Simulation summary

crystal; space group; case; theory; remark; result; experiment
SnFeRuZr; F4̄3m; under uniaxial strain of +2.4% in the [110] direction; r²SCAN; -; "density 9.478 g/cm³; mean NN distance 2.723 angstrom; min. Ru–1NN distance 2.728 angstrom; maximum first-shell bond length around ruthenium 2.780 angstrom; average strain perpendicular to the loading direction -0.585 %"; -
LaZn₂As₂; P3̄m1; -; r²SCAN; -; "density 6.332 g/cm³; mean NN distance 2.655 angstrom; lattice constant a 4.291 angstrom; c lattice constant 6.899 angstrom; avg. NN distance at the Zn site (4 neighbors) 2.542 angstrom"; -
MnMg₃Se₂Te₂; R3m; -; HSE06; not the ground state; "density 3.778 g/cm³; mean NN distance 2.645 angstrom; lattice constant a 4.376 angstrom; c lattice constant 43.01 angstrom; avg. NN distance at the Mn site (4 neighbors) 2.739 angstrom"; -
ScNbCo4; F-43m; +1% biaxial strain in the (110) plane; r²SCAN; -; "density 8.089 g/cm³; mean NN distance 2.497 angstrom; min. Nb–1NN distance 2.774 angstrom; maximum first-shell bond length around niobium 2.930 angstrom; strain perpendicular to the (110) plane -0.782 %"; -
In₄AsP₂Te; Cmmm; -; r²SCAN; -; "density 6.404 g/cm³; mean NN distance 2.812 angstrom; lattice constant a 8.123 angstrom; length of lattice vector b 11.47 angstrom; c lattice constant 4.028 angstrom; avg. NN distance at the In site (6 neighbors) 2.865 angstrom"; -
Al₃Ga₄N₃Sb₄; R3m; -; r²SCAN; -; "density 5.167 g/cm³; mean NN distance 2.197 angstrom; lattice constant a 3.793 angstrom; c lattice constant 68.76 angstrom; avg. NN distance at the N site (4 neighbors) 2.145 angstrom"; -
BaPd2Pt2Ag; Imm2; -; PBEsol; -; "density 12.55 g/cm³; mean NN distance 2.832 angstrom; lattice constant a 5.357 angstrom; length of lattice vector b 5.471 angstrom; c lattice constant 7.662 angstrom; avg. NN distance at the Ba site (16 neighbors) 3.211 angstrom"; -
In₂O₃; P4̄2₁c; -; r²SCAN; -; "density 6.015 g/cm³; mean NN distance 2.073 angstrom; lattice constant a 7.328 angstrom; c lattice constant 5.708 angstrom; avg. NN distance at the In site (5 neighbors) 2.131 angstrom"; In2O3 (cubic, Ia-3): density 7.18 g/cm³ (298 K)
Al₃Ga₄As₃Sb₄; R3m; -; r²SCAN; -; "density 4.813 g/cm³; mean NN distance 2.534 angstrom; lattice constant a 4.212 angstrom; c lattice constant 72.19 angstrom; avg. NN distance at the As site (4 neighbors) 2.524 angstrom"; -
NiCaSi₂; R3̄m; -; r²SCAN; -; "density 3.701 g/cm³; mean NN distance 2.497 angstrom; lattice constant a 3.858 angstrom; c lattice constant 16.18 angstrom; avg. NN distance at the Ca site (20 neighbors) 3.448 angstrom"; -
MgCaO₂; P4/nmm; -; HSE06; -; "density 3.154 g/cm³; mean NN distance 2.032 angstrom; lattice constant a 3.739 angstrom; c lattice constant 7.262 angstrom; avg. NN distance at the Ca site (14 neighbors) 2.933 angstrom"; -
HfVS₄; P6̄m2; -; r2SCAN+D3(BJ); -; "density 4.972 g/cm³; mean NN distance 2.465 angstrom; lattice constant a 3.371 angstrom; c lattice constant 12.14 angstrom; avg. NN distance at the V site (6 neighbors) 2.416 angstrom"; -
Hf2TiSeS5; Cm; -; r2SCAN+D3(BJ); -; "density 5.438 g/cm³; mean NN distance 2.486 angstrom; lattice constant a 13.39 angstrom; length of lattice vector b 3.582 angstrom; c lattice constant 8.519 angstrom; lattice parameter β (conventional cell) 105.8 deg"; -
Sn₂Li₂KCsS₄; Cm; -; r²SCAN; -; "density 3.261 g/cm³; mean NN distance 2.629 angstrom; lattice constant a 15.66 angstrom; length of lattice vector b 4.010 angstrom; c lattice constant 9.398 angstrom; lattice parameter β (conventional cell) 107.9 deg"; -
In4BAs3Sb2; Cm; -; r²SCAN; -; "density 5.695 g/cm³; mean NN distance 2.481 angstrom; lattice constant a 14.10 angstrom; length of lattice vector b 4.244 angstrom; c lattice constant 10.41 angstrom; lattice parameter β (conventional cell) 118.6 deg"; -
Cs2CaMgAs2; P-4m2; -; r²SCAN; -; "density 3.912 g/cm³; mean NN distance 3.184 angstrom; lattice constant a 4.903 angstrom; c lattice constant 8.477 angstrom; avg. NN distance at the As site (4 neighbors) 2.867 angstrom"; -
BiCuLi₂; Cmcm; -; r²SCAN; -; "density 5.962 g/cm³; mean NN distance 2.723 angstrom; lattice constant a 8.328 angstrom; length of lattice vector b 7.483 angstrom; c lattice constant 5.121 angstrom; avg. NN distance at the Li site (15 neighbors) 3.253 angstrom"; -
InNiPdAl; F4̄3m; -; r²SCAN; -; "density 8.616 g/cm³; mean NN distance 2.678 angstrom; lattice constant a 6.185 angstrom; avg. NN distance at the Al site (8 neighbors) 2.678 angstrom"; -
ZrCs₂I₆; Fm3̄m; -; HSE06; -; "density 4.373 g/cm³; mean NN distance 3.164 angstrom; lattice constant a 11.93 angstrom; avg. NN distance at the Zr site (6 neighbors) 2.862 angstrom"; a = 11.613 Å (K2PtCl6 type)
NaBr; P4₂/mnm; -; PBEsol; -; "density 2.351 g/cm³; mean NN distance 2.815 angstrom; lattice constant a 7.796 angstrom; c lattice constant 4.783 angstrom; avg. NN distance at the Na site (4 neighbors) 2.832 angstrom"; NaBr (phase not stated): density 3.2 g/cm³ (298 K, cubic crystals)
LaBa₂AsO₆; Fm3̄m; -; r²SCAN; -; "density 6.535 g/cm³; mean NN distance 2.131 angstrom; lattice constant a 8.407 angstrom; avg. NN distance at the La site (6 neighbors) 2.346 angstrom"; -
Na₂KCsSe₂; P4mm; -; HSE06; -; "density 3.269 g/cm³; mean NN distance 3.152 angstrom; lattice constant a 4.890 angstrom; c lattice constant 7.984 angstrom; avg. NN distance at the Se site (4 neighbors) 2.944 angstrom"; -
Ti3S4Se2; P3m1; -; r2SCAN+rVV10; -; "density 3.924 g/cm³; mean NN distance 2.446 angstrom; lattice constant a 3.449 angstrom; c lattice constant 17.65 angstrom; avg. NN distance at the Ti site (6 neighbors) 2.463 angstrom"; -
SnSc₂Se₂S₂; Cm; -; r²SCAN; -; "density 4.094 g/cm³; mean NN distance 2.627 angstrom; lattice constant a 15.10 angstrom; length of lattice vector b 3.854 angstrom; c lattice constant 6.577 angstrom; lattice parameter β (conventional cell) 114.1 deg"; -
Pt₂Sr₂Si₅Ge; Amm2; -; r²SCAN; -; "density 6.854 g/cm³; mean NN distance 2.598 angstrom; lattice constant a 6.149 angstrom; length of lattice vector b 6.141 angstrom; c lattice constant 9.989 angstrom; mean Ge–neighbor distance (4 nearest neighbors) 2.618 angstrom"; -
BaCN₂; R3̄m; -; HSE06; -; "density 3.607 g/cm³; mean NN distance 1.625 angstrom; lattice constant a 4.297 angstrom; c lattice constant 15.32 angstrom; avg. NN distance at the Ba site (6 neighbors) 2.812 angstrom"; BaCN2 (orthorhombic, Pn21a or Pnma): density 3.11 g/cm³ (single crystal, X-ray density, X-ray diffraction)
NbAg2Au; I4/mmm; -; PBEsol; -; "density 12.52 g/cm³; mean NN distance 2.823 angstrom; lattice constant a 4.246 angstrom; c lattice constant 7.441 angstrom; avg. NN distance at the Nb site (12 neighbors) 2.883 angstrom"; -
La2YCuO6; P2/m; -; r²SCAN; -; "density 6.182 g/cm³; mean NN distance 2.080 angstrom; lattice constant a 3.862 angstrom; length of lattice vector b 5.545 angstrom; c lattice constant 6.770 angstrom; lattice parameter β (conventional cell) 102.8 deg"; -
La₂SSe₂; Immm; -; r²SCAN; -; "density 4.597 g/cm³; mean NN distance 2.968 angstrom; lattice constant a 4.268 angstrom; length of lattice vector b 5.894 angstrom; c lattice constant 13.44 angstrom; avg. NN distance at the La site (6 neighbors) 2.980 angstrom"; -
MoTi₃S₂Se₆; Pmm2; -; r2SCAN+D3(BJ); -; "density 5.157 g/cm³; mean NN distance 2.501 angstrom; lattice constant a 3.385 angstrom; length of lattice vector b 12.50 angstrom; c lattice constant 5.919 angstrom; mean Ti–neighbor distance (6 nearest neighbors) 2.529 angstrom"; -
Zr₂NbCN₂; Imm2; -; r²SCAN; -; "density 7.336 g/cm³; mean NN distance 2.247 angstrom; lattice constant a 3.230 angstrom; length of lattice vector b 4.559 angstrom; c lattice constant 9.694 angstrom; avg. NN distance at the Nb site (6 neighbors) 2.279 angstrom"; -
CuFe₃; I4/mmm; -; r²SCAN; -; "density 8.065 g/cm³; mean NN distance 2.527 angstrom; lattice constant a 3.574 angstrom; c lattice constant 7.448 angstrom; avg. NN distance at the Fe site (12 neighbors) 2.563 angstrom"; -